CF₃ on an amorphous Al₂O₃ film surface with [OH] = 7.2 nm⁻², coverage 0.90 per nm², intact | r2SCAN+rVV10 (remark: one small patch, and a learned potential made the glass; the surface is metastable, as it has a lower form) | nearest nonbonded approach of adsorbate F to surface Al 3.01 angstrom | largest change in C-F bond length on adsorption 0.010 angstrom